DFT results

r²SCAN predicts that polar o-HfO2 with 6.25% of the cations replaced by Sc and 1.56% of the O sites left vacant as compensation ((111) film at +2% biaxial strain, one quasi-random Hf30Sc2O63 cell, single domain, axis 1 the long one and 3 along the polarization as counted from fluorite) (remark: not checked against measurements) has a stiffness tensor element c11 of 274 GPa, a stiffness tensor element c22 of 380 GPa, a stiffness tensor element c33 of 385 GPa, a stiffness tensor element c23 of 112 GPa, a stiffness tensor element c13 of 67 GPa and a stiffness tensor element c12 of 97 GPa.

r2SCAN+rVV10 predicts that polar o-Hf0.5Zr0.5O2 with 6.25% of the cations replaced by Sc and 1.56% of the O sites left vacant as compensation (stress-free, one quasi-random Hf15Zr15Sc2O63 cell, single domain, axis 1 the long one and 3 along the polarization as counted from fluorite) (remark: not checked against measurements) has a stiffness tensor element c11 of 380 GPa, a stiffness tensor element c22 of 394 GPa, a stiffness tensor element c33 of 392 GPa, a stiffness tensor element c23 of 131 GPa, a stiffness tensor element c13 of 116 GPa and a stiffness tensor element c12 of 151 GPa.

PBEsol predicts that Zn-Si co-doped wurtzite Al0.75Sc0.25N with 4.17% Zn and 4.17% Si on the cation sites (stress-free, one quasi-random Al32Sc12Si2Zn2N48 cell, single domain) (remark: not checked against measurements) has a stiffness tensor element c11 of 308 GPa, a stiffness tensor element c12 of 144 GPa, a stiffness tensor element c13 of 127 GPa, a stiffness tensor element c33 of 227 GPa and a stiffness tensor element c44 of 95 GPa.

r²SCAN predicts that ZrO2:Si (Pca2₁, Si on 6.25% of cation sites) ((111) film at -2% biaxial strain, one quasi-random Zr30Si2O64 cell, single domain, axis 1 the long one and 3 along the polarization as counted from fluorite) (remark: not checked against measurements; the polar phase is strongly distorted) has a stiffness tensor element c11 of 301 GPa, a stiffness tensor element c22 of 376 GPa, a stiffness tensor element c33 of 386 GPa, a stiffness tensor element c23 of 136 GPa, a stiffness tensor element c13 of 105 GPa and a stiffness tensor element c12 of 123 GPa.

PBEsol predicts that La–Sc co-doped polar o-phase HfO2 (Pca2_1) with La on 3.12% and Sc on 3.12% of cation sites, compensated by vacancies on 1.56% of O sites (stress-free, one quasi-random Hf30LaScO63 cell, single domain, axis 1 the long one and 3 along the polarization as counted from fluorite) (remark: not checked against measurements) has a stiffness tensor element c11 of 372 GPa, a stiffness tensor element c22 of 370 GPa, a stiffness tensor element c33 of 370 GPa, a stiffness tensor element c23 of 122 GPa, a stiffness tensor element c13 of 114 GPa and a stiffness tensor element c12 of 144 GPa.

HSE06 gives wurtzite ZnO with Li on 16.7% of the cation sites and Sc on 16.7% of the cation sites (stress-free, one quasi-random Zn32Li8Sc8O48 cell, single domain) (remark: not checked against measurements) a stiffness tensor element c11 of 171 GPa, a stiffness tensor element c12 of 100 GPa, a stiffness tensor element c13 of 85 GPa, a stiffness tensor element c33 of 109 GPa and a stiffness tensor element c44 of 46 GPa.

LDA predicts that wurtzite AlN with Mg on 12.5% of the cation sites and Zr on 12.5% of the cation sites (stress-free, one quasi-random Al36Mg6Zr6N48 cell, single domain) (remark: not checked against measurements) has a stiffness tensor element c11 of 323 GPa, a stiffness tensor element c12 of 149 GPa, a stiffness tensor element c13 of 126 GPa, a stiffness tensor element c33 of 232 GPa and a stiffness tensor element c44 of 101 GPa.

LDA gives polar orthorhombic (Pca21) Hf0.5Zr0.5O2 with Gd on 12.5% of the cation sites and compensating vacancies on 3.12% of the O sites ((111) film at 0% biaxial strain, one quasi-random Hf14Zr14Gd4O62 cell, single domain, axis 1 the long one and 3 along the polarization as counted from fluorite) (remark: not checked against measurements) a stiffness tensor element c11 of 350 GPa, a stiffness tensor element c22 of 387 GPa, a stiffness tensor element c33 of 388 GPa, a stiffness tensor element c23 of 141 GPa, a stiffness tensor element c13 of 131 GPa and a stiffness tensor element c12 of 156 GPa.

LDA predicts that Mg-Hf co-doped wurtzite AlN with 16.7% Mg and 16.7% Hf on the cation sites ((0001) film at 0% biaxial strain, one quasi-random Al32Mg8Hf8N48 cell, single domain) (remark: not checked against measurements) has a stiffness tensor element c11 of 306 GPa, a stiffness tensor element c12 of 144 GPa, a stiffness tensor element c13 of 128 GPa, a stiffness tensor element c33 of 216 GPa and a stiffness tensor element c44 of 96 GPa.

r2SCAN+rVV10 gives wurtzite AlN with Be on 8.33% of the cation sites and Ti on 8.33% of the cation sites (stress-free, one quasi-random Al40Be4Ti4N48 cell, single domain) (remark: not checked against measurements) a stiffness tensor element c11 of 382 GPa, a stiffness tensor element c12 of 141 GPa, a stiffness tensor element c13 of 117 GPa, a stiffness tensor element c33 of 330 GPa and a stiffness tensor element c44 of 115 GPa.

r²SCAN predicts that wurtzite GaN with Ca on 8.33% of the cation sites and Zr on 8.33% of the cation sites ((0001) film at 0% biaxial strain, one quasi-random Ga40Ca4Zr4N48 cell, single domain) (remark: not checked against measurements) has a stiffness tensor element c11 of 294 GPa, a stiffness tensor element c12 of 129 GPa, a stiffness tensor element c13 of 106 GPa, a stiffness tensor element c33 of 294 GPa and a stiffness tensor element c44 of 79 GPa.

HSE06 gives HfO2 (polar orthorhombic, No. 29) doped with Ta on 6.25% of cation sites and N on 3.12% of anion sites (stress-free, one quasi-random Hf30Ta2O62N2 cell, single domain, axis 1 the long one and 3 along the polarization as counted from fluorite) (remark: not checked against measurements) a stiffness tensor element c11 of 373 GPa, a stiffness tensor element c22 of 425 GPa, a stiffness tensor element c33 of 423 GPa, a stiffness tensor element c23 of 135 GPa, a stiffness tensor element c13 of 104 GPa and a stiffness tensor element c12 of 138 GPa.

r2SCAN+rVV10 gives Ca-Si co-doped wurtzite GaN with 16.7% Ca and 16.7% Si on the cation sites ((0001) film at -2% biaxial strain, one quasi-random Ga32Ca8Si8N48 cell, single domain) (remark: not checked against measurements) a stiffness tensor element c11 of 306 GPa, a stiffness tensor element c12 of 145 GPa, a stiffness tensor element c13 of 106 GPa, a stiffness tensor element c33 of 317 GPa and a stiffness tensor element c44 of 69 GPa.

LDA gives wurtzite Zn0.67Mg0.33O with Ca on 8.33% of the cation sites (stress-free, one quasi-random Zn28Mg16Ca4O48 cell, single domain) (remark: not checked against measurements) a stiffness tensor element c11 of 200 GPa, a stiffness tensor element c12 of 123 GPa, a stiffness tensor element c13 of 111 GPa, a stiffness tensor element c33 of 170 GPa and a stiffness tensor element c44 of 41 GPa.

r²SCAN predicts that polar o-ZrO2 with 6.25% of the cations replaced by In and 1.56% of the O sites left vacant as compensation ((111) film at +2% biaxial strain, one quasi-random Zr30In2O63 cell, single domain, axis 1 the long one and 3 along the polarization as counted from fluorite) (remark: not checked against measurements) has a stiffness tensor element c11 of 252 GPa, a stiffness tensor element c22 of 353 GPa, a stiffness tensor element c33 of 361 GPa, a stiffness tensor element c23 of 111 GPa, a stiffness tensor element c13 of 68 GPa and a stiffness tensor element c12 of 88 GPa.

r2SCAN+rVV10 gives polar o-ZrO2 with 6.25% of the cations replaced by Al and 1.56% of the O sites left vacant as compensation ((001) film at -1% biaxial strain, one quasi-random Zr30Al2O63 cell, single domain, axis 1 the long one and 3 along the polarization as counted from fluorite) (remark: not checked against measurements) a stiffness tensor element c11 of 348 GPa, a stiffness tensor element c22 of 389 GPa, a stiffness tensor element c33 of 401 GPa, a stiffness tensor element c23 of 136 GPa, a stiffness tensor element c13 of 103 GPa and a stiffness tensor element c12 of 147 GPa.

r2SCAN+rVV10 gives polar o-ZrO2 with 12.5% of the cations replaced by B and 3.12% of the O sites left vacant as compensation (stress-free, one quasi-random Zr28B4O62 cell, single domain, axis 1 the long one and 3 along the polarization as counted from fluorite) (remark: not checked against measurements; the polar phase is strongly distorted) a stiffness tensor element c11 of 296 GPa, a stiffness tensor element c22 of 299 GPa, a stiffness tensor element c33 of 343 GPa, a stiffness tensor element c23 of 100 GPa, a stiffness tensor element c13 of 99 GPa and a stiffness tensor element c12 of 99 GPa.

LDA predicts that wurtzite AlN with In on 8.33% of the cation sites ((0001) film at +3% biaxial strain, one quasi-random Al44In4N48 cell, single domain) (remark: not checked against measurements) has a stiffness tensor element c11 of 327 GPa, a stiffness tensor element c12 of 100 GPa, a stiffness tensor element c13 of 108 GPa, a stiffness tensor element c33 of 276 GPa and a stiffness tensor element c44 of 116 GPa.

r²SCAN predicts that polar o-Hf0.5Zr0.5O2 with 6.25% of the cations replaced by Lu and 1.56% of the O sites left vacant as compensation ((001) film at -2% biaxial strain, one quasi-random Hf15Zr15Lu2O63 cell, single domain, axis 1 the long one and 3 along the polarization as counted from fluorite) (remark: not checked against measurements) has a stiffness tensor element c11 of 430 GPa, a stiffness tensor element c22 of 400 GPa, a stiffness tensor element c33 of 420 GPa, a stiffness tensor element c23 of 149 GPa, a stiffness tensor element c13 of 137 GPa and a stiffness tensor element c12 of 193 GPa.

r2SCAN+rVV10 gives polar o-Hf0.5Zr0.5O2 with 6.25% of the cations replaced by Fe and 1.56% of the O sites left vacant as compensation (stress-free, one quasi-random Hf15Zr15Fe2O63 cell, single domain, axis 1 the long one and 3 along the polarization as counted from fluorite) (remark: not checked against measurements) a stiffness tensor element c11 of 333 GPa, a stiffness tensor element c22 of 377 GPa, a stiffness tensor element c33 of 378 GPa, a stiffness tensor element c23 of 119 GPa, a stiffness tensor element c13 of 92 GPa and a stiffness tensor element c12 of 124 GPa.

r2SCAN+rVV10 predicts that polar orthorhombic (Pca21) HfO2 with Ce on 6.25% of the cation sites, with the dopants filling adjacent cation planes in turn, normal to the polar phase's c axis (stress-free, Hf30Ce2O64 cell, single domain, axis 1 the long one and 3 along the polarization as counted from fluorite) (remark: not checked against measurements) has a stiffness tensor element c11 of 394 GPa, a stiffness tensor element c22 of 409 GPa, a stiffness tensor element c33 of 393 GPa, a stiffness tensor element c23 of 136 GPa, a stiffness tensor element c13 of 118 GPa and a stiffness tensor element c12 of 157 GPa.

PBEsol predicts that w-Ga0.75Sc0.25N:B with B at 2.08% of cation sites (stress-free, one quasi-random Ga35Sc12BN48 cell, single domain) (remark: not checked against measurements) has a stiffness tensor element c11 of 289 GPa, a stiffness tensor element c12 of 138 GPa, a stiffness tensor element c13 of 117 GPa, a stiffness tensor element c33 of 255 GPa and a stiffness tensor element c44 of 78 GPa.

PBEsol gives Zn0.67Mg0.33O (wurtzite, [V_O] = 4.17% of O sites, uncompensated) (stress-free, one quasi-random Zn32Mg16O46 cell, single domain) (remark: not checked against measurements) a stiffness tensor element c11 of 189 GPa, a stiffness tensor element c12 of 106 GPa, a stiffness tensor element c13 of 92 GPa, a stiffness tensor element c33 of 170 GPa and a stiffness tensor element c44 of 42 GPa.

LDA predicts that polar o-ZrO2 with 6.25% of the cations replaced by Sc and 1.56% of the O sites left vacant as compensation ((001) film at +2% biaxial strain, one quasi-random Zr30Sc2O63 cell, single domain, axis 1 the long one and 3 along the polarization as counted from fluorite) (remark: not checked against measurements) has a stiffness tensor element c11 of 305 GPa, a stiffness tensor element c22 of 361 GPa, a stiffness tensor element c33 of 341 GPa, a stiffness tensor element c23 of 115 GPa, a stiffness tensor element c13 of 97 GPa and a stiffness tensor element c12 of 105 GPa.